Calculated properties

* low-density non-crystalline InGaZnO₄ (mass density 4.75 g/cm³), Ga atom (bonded to 4 O at 1.83 to 1.93 Å), no defects, quench #6: HSE06 on r2SCAN geometries (remark: such values missed their lab check; a learned potential made the glass) quadrupole coupling C_Q of ⁷¹Ga 24.1 MHz